amorphous indium gallium oxide with an atomic In:Ga ratio of 2:1, Ga atom (bonded to 4 O at 1.83 to 1.88 Å), defect-free, melt-quenched sample 1 / LAK on r2SCAN geometries (remark: such values missed their lab check; a learned potential made the glass; the sign means little, as η is near 1) / ⁷¹Ga quadrupole coupling constant (C_Q) -9.0 MHz
elementary step cyclo[C(CC)CCHCHCH]_ads → CCHCHCHCCC_ads at the Al/Ni-terminated NiAl(110) surface / rev-vdW-DF2 (remark: this method missed its lab check) / Ea from the adsorbed reactant 1.49 eV
2-atom iridium cluster supported on α-cristobalite SiO2(101) with Si-H groups at a coverage of 4.9 nm⁻², most stable structure found, including reactions with the surface / HSE06+D3(BJ)//r2SCAN+rVV10 (remark: the same calculation in r2SCAN+rVV10 missed its lab check; it reacts with the surface, and a lower structure may well be missing) / average energy per atom needed to remove all atoms of the cluster from the surface to vacuum as free atoms 4.33 eV
gaseous InCl2(NH3), name: amminedichloroindium / B2GP-PLYP-D3(BJ)//ωB97X-D3(BJ) (remark: not checked against measurements) / vertical IP 8.11 eV / adiabatic ionization potential 6.98 eV / vertical electron affinity EA_v 1.92 eV / adiabatic electron affinity 2.75 eV / E(neutral) − E(anion) at the anion's equilibrium geometry 3.52 eV
the reaction MoBr4* + SiCl3* → MoBr3* + SiBrCl3* on Mo/Si-terminated tetragonal MoSi2(110) / optB88-vdW//rev-vdW-DF2 (remark: the same calculation in rev-vdW-DF2 missed its lab check; close to its periodic image, so may depend on the cell's size; a much lower path may exist) / ETS − EIS, with the reactants adsorbed separately as the initial state 1.32 eV
molybdenum silicide (Mo5Si3) (No. 140), Mo-on-Si antisite defect (MoSi), the 8h Si site / r2SCAN / relaxation volume in a 192-site supercell 5.4 Å³ / shortest defect–Mo distance 2.50 Å / displacement of the Mo defect atom from its site center 0.19 Å / Bader charge of the Mo defect atom 0.04 e
V_N near the SiO2/GaN interface on the polar faces of GaN, 3.9 Å into the GaN from interface 1, the Ga face, (0001), of GaN against SiO2, total charge +2, reaction: H in the N vacancy → the vacancy + H on a nearby anion / r2SCAN + transition-state theory with a kT/h prefactor (remark: one path at one site in one model; not checked against measurements) / log10 of the ZPE-corrected forward rate constant in s⁻¹ at 125 °C -14.8 / log10 of the ZPE-corrected forward rate constant in s⁻¹ at 400 °C -3.2 / log10 kr (s⁻¹, ZPE-corrected, T = 125 °C) -1.2 / log10 kr (s⁻¹, ZPE-corrected, T = 400 °C) 4.8
a-InGaZnO4 at a low density of 5.24 g/cm³, O atom (bonded to 2 Ga and 1 Zn; to 2 Ga and 2 Zn without the defect; 2.44 Å from the defect) at an O vacancy holding two H (charge +2; as one H on metal and a hydroxyl; the missing O was bonded to 2 Ga and 1 Zn; nearest metals Ga at 1.7 Å, Ga at 1.9 Å, In at 4.0 Å, Ga at 4.0 Å and Zn at 4.2 Å) / r2SCAN (remark: such values missed their lab check; a learned potential made the glass; the sign means little, as η is near 1) / ¹⁷O QCC (C_Q) -4.41 MHz / η (EFG) 0.90
a bilayer of GaSe-type Ga2SSe (Se-Ga-Ga-S from the bottom) on H-MoTe2 in AbA CaaC stacking, sites lettered from the bottom, anions in capitals, strained to a common lattice / LDA (remark: not checked against measurements) / energy relative to AbA BccB stacking 11.39 meV per unit cell / vertical distance between the nearest atomic planes of adjacent layers 3.274 Å / potential step ΔV (upper minus lower vacuum) -126.5 mV / ω_shear (rigid layers) 14.3 cm⁻¹ / rigid-layer compressional mode frequency 25.1 cm⁻¹
corundum (Al2O3), Cu at the Al position (CuAl), neutral defect with 2 unpaired electrons / r2SCAN / Cu off-site displacement Δr 0.01 Å
surface step NH3* + Cl* → NH2* + HCl* on an Rh(111) slab carrying 4.0 preadsorbed Cl atoms per nm², A = 1.01 nm² / r2SCAN+rVV10//rev-vdW-DF2 (remark: the same calculation in rev-vdW-DF2 missed its lab check on clean surfaces' barriers; only an estimate, as no saddle converged; the slab's lower magnetic state isn't used) / ETS − EIS, with the reactants adsorbed separately as the initial state 1.80 eV
layer of ethylbenzene adsorbed on the Mo(110) surface, 1.75 nm² cell, PhEt: ethylbenzene / rev-vdW-DF2 (remark: not checked against measurements) / average adsorption energy per adsorbate at a coverage of 0.6 nm⁻² (negative if bound) -2.73 eV / average adsorption energy per adsorbate at a coverage of 1.1 nm⁻² (negative if bound) -2.69 eV / average adsorption energy per adsorbate at a coverage of 1.7 nm⁻² (negative if bound) -2.63 eV / average adsorption energy per adsorbate at a coverage of 2.3 nm⁻² (negative if bound) -2.51 eV
hafnium silicide (Hf2Si) (No. 140), O in an interstitial position (O_i) / PBEsol (remark: not checked against measurements) / formation energy above that of the most favorable O site, at the Hf-rich extreme where the formation energy of a native defect falls to zero 0.00 eV / formation energy above that of the most favorable O site, at the Si-rich extreme where the formation energy of a native defect falls to zero 0.00 eV / relative formation energy of O (most stable site = 0) at chemical potentials midway between the two limits 0.00 eV
amorphous Si3N4 surface with 4.3 NH2 nm⁻² and 4.3 NH nm⁻², butanethiol adsorbed, 1.16 nm² periodic slab, gas held at 10 Pa / transition-state theory on r2SCAN+rVV10 (remark: not checked against measurements; one patch of a glass that a learned potential made; the slab has a lower form) / log10(equilibrium coverage) of the molecularly adsorbed species at 250 °C, as a fraction of sites and with reactions neglected -6.5
hydroxylated m-ZrO2(-111) surface (4.5 bridging OH/nm²), MoO2Cl2 adsorbed on a full inhibitor layer of trimethoxy(propyl)silane (bound by Si(nPr)(OMe)3 + H* → SiC5H13O2* + CH4O; 2.3 per nm²), less one molecule per cell,, 1.33 nm² periodic slab, gas held at 10 Pa / transition-state theory on rev-vdW-DF2//r2SCAN+rVV10 (remark: not checked against measurements; with estimated vibrations) / log10(equilibrium coverage) of the molecularly adsorbed species at 400 °C, as a fraction of sites and with reactions neglected -0.1
step SiCH3* + H* → CH4* + Si* on the (0001) facet of Co / harmonic transition-state theory on optB88-vdW//rev-vdW-DF2 (remark: the same calculation in rev-vdW-DF2 missed its lab check on barriers) / log10(kf/s⁻¹) at 200 °C, per site at unit coverages -10.1 / log10(kf/s⁻¹) at 300 °C, per site at unit coverages -6.0 / log10(kf/s⁻¹) at 400 °C, per site at unit coverages -3.2 / common logarithm of the rate constant of the back reaction in s⁻¹ per site, at 300 °C and unit coverages -2.0